DFT results

GaBAsSb (space group R3m) by HSE06@PBE → theoretical E$_{g}$ (direct) 1.516 eV
Li$_{4}$GeSiS$_{6}$ (space group Cm), (010) surface, 5.9 Å film by PBE → valence band maximum below the vacuum level 5.75 eV
HfTiSiGeO$_{8}$ (space group I-4m2) by PBE+U → mean atomic volume 11.0 Å^3/atom
In$_{3}$GaAl$_{4}$N$_{8}$ (space group P1) by PBE → theoretical density 5.200 g/cm^3, average distance from each atom to its closest neighbor 1.960 Å, a-axis lattice constant 6.255 Å, b-axis length 6.323 Å, lattice constant c 6.597 Å, mean bond length at the Ga site for 4-fold coordination 2.001 Å
Mo$_{3}$TlTe$_{3}$ (space group P6$_{3}$/m), (0001) surface, 9.2 Å film by SevenNet-l3i5 (machine-learned potential) → surface energy 0.58 J m-2
PbCdS$_{2}$ (space group R-3m), (10-10) surface, 3.5 Å film by SCAN → electron affinity (EA) 3.65 eV
LiC (space group Immm), (100) surface, 10.9 Å film by optB88-vdW → electron affinity (EA) 2.80 eV
Mg2CdZnO4 (space group Amm2), (010) surface, 12.0 Å film by r²SCAN → electron affinity (EA) 4.16 eV
Al$_{5}$P$_{3}$As$_{2}$ (space group R3m), (11-20) surface, 7.9 Å film by PBEsol → valence band maximum below the vacuum level 5.59 eV
MgZn4S4O (space group Imm2) by r²SCAN → mean bond length at the S site for 4-fold coordination 2.339 Å
Th$_{2}$SiGeO$_{8}$ (space group I-4m2) by r²SCAN → mean atomic volume 13.9 Å^3/atom
ZnAs (zinc monoarsenide) (space group Pbca), (001) surface, 11.5 Å film by SCAN → electron affinity (EA) 4.11 eV
IrCoNiAl$_{3}$ (space group P4mm), substitutional germanium impurity at the aluminum site (next to 6 Al, 4 Ir and 4 Ni), 8.33% Ge by PBE → mean density of states in a window of roughly ±0.4 eV centred on E$_{F}$ 0.364 states/eV per atom, DOS spin polarization near E$_{F}$ 10.10 %, total spin magnetic moment of the cell 2.717 Bohr magnetons, maximum spin magnetic moment on a single atom 0.641 Bohr magnetons
Ti$_{2}$CN (space group R-3m), (11-20) surface, 9.1 Å film by vdW-DF2 → vacuum work function 3.64 eV
fluorite-type cobalt disilicide, neutral cobalt interstitial, 24-atom cell, Si-rich by PBEsol → E$_{f}$ 1.24 eV
GaAl$_{3}$P$_{3}$As (space group Cm), neutral phosphorus vacancy defect (next to 2 Al and 2 Ga), under -1% of biaxial strain in the (001) plane (on the ordered crystal's own axes), 32-atom cell, from the pure elements by LDA (remark: doubtful: it includes the strain energy of another functional's geometry) → E$_{f}$ 3.75 eV